W(110)/m-HfO2(010)/W(110) stack with 5.6 extra O atoms per nm², O atom (bonded to 2 Hf at 2.05 to 2.17 Å and 2 W at 2.08 to 2.34 Å; 2.4 Å from the defect's centre; 1.8 Å into the monoclinic HfO2(010) from the electrode's outer plane) at interstitial H (1.3 Å outside the electrode's outer plane) in a stack / LAK ΔSCF on r2SCAN geometries (remark: atoms' shifts narrowly missed their lab check; one small model of the interface) / O 1s BE shift vs. the same atom without the defect 0.27 eV